Calculated properties

Q: What does r2SCAN with HSE06 band edges give for the point defect C$_\text{O}$ in laurionite-type Pb(OH)I (in equilibrium with the phases into which the crystal would decompose) (remark: further charges may be stable)?
A: The formation energy with Fermi level in mid gap is 5.20 eV.

Task: estimate the hybrid DFT (HSE06) result for the (10$\bar{1}$) facet of C$_6$H$_{12}$Ga$_4$O$_{18}$P$_6$ [P$\bar{1}$, no. 2] (terminated by a half layer of O, with a half layer of H, a half layer of H, a half layer of O and CO beneath, from the bulk band edges).
Answer: electron affinity 3.04 eV